{"compound": "BaSi2", "space_group": "C2/m", "method": "HSE", "remark": "doubtful: it includes the strain energy of another functional's geometry", "energy difference ΔE with respect to the P-3m1 phase [meV per atom]": 73.89}
{"compound": "PdGeS4", "space_group": "P2/m, monoclinic", "method": "LDA", "computed band gap E_g [eV]": 0.0}